Simulation summary

Crystal & Symmetry & Case & Functional & Calculated direct band gap [eV] \\
\hline
LiNCO & R3m & - & DD-RSH-CAM & 9.005 \\
TiSn2S4Se2 & C2/m & on the lattice of ZrSn2S4Se2 & HSE06 hybrid DFT & 0.980 \\
C5H13Cl3N2Mg & P21 & - & DD-r²SCANH & 9.254 \\
C10H8I2N2Pt & C2/c & at 2 GPa & DD-r²SCANH & 3.208 \\
F & I-43m & - & HSE06+D3 & 6.185 \\
Ba3La3InO9 & R3 & - & HSE12 & 4.672 \\
MgRb2IBr3 & Immm, orthorhombic & at 3 GPa & evGW0@PBEsol & 6.431 \\
B2AsSb & R3m & - & r2SCAN meta-GGA & 1.298 \\
AlInScN3 & P3m1, trigonal & - & HSE06 hybrid DFT & 1.989 \\
C7H9NO2S & P1 & at 2 GPa & r²SCAN+rVV10 & 4.237 \\
Al3In2P4Sb & Cm, monoclinic & - & HSE06 hybrid DFT & 2.043 \\
Cd3BeSeTe3 & Amm2, orthorhombic & - & WC & 0.835 \\